Computed values

[r²SCAN] a-InGaZnO₄, O atom (bonded to 1 In and 3 Zn; 2.84 Å from the defect) at an O vacancy holding one H (charge +1; as H on metal; the missing O was bonded to 1 Ga and 2 Zn; nearest metals Zn at 1.9 Å, Zn at 2.1 Å, Ga at 2.1 Å, Zn at 2.8 Å and In at 3.3 Å) (remark: such values missed their lab check; a learned potential made the glass; includes a lasting rearrangement of the glass): C_Q(¹⁷O) = -1.39 MHz, asymmetry parameter η of the electric field gradient tensor = 0.86